Simulation summary

Compound  Space group  Theory  Remark  Al3GaAs4–Al3BAs4 mixing energy (P3m1 endmembers as reference) [meV atom⁻¹]
trigonal GaAl6BAs8  No. 156  MACE-MPA-0 (machine-learned potential)  doubtful: the cell and its end members may not have kept one structure  8.091